rev-vdW-DF2//r2SCAN+rVV10 run on amorphous SiO2 with a surface OH density of 4.1 nm⁻², reaction O-H* + SiMe4 → O-SiMe3* + CH4 (first ligand exchange), cell area 1.45 nm² (remark: r2SCAN+rVV10 missed its lab check on barriers; one patch of a glass that a learned potential made; the reference surface relaxed to a lower form) finished: activation barrier (from the adsorbed state) = 1.38 eV, transition-state energy (relative to the separated reactants) = 0.79 eV, reverse barrier (from the adsorbed products) = 2.49 eV, overall barrier (largest rise from any state to a later one, desorption included) = 1.38 eV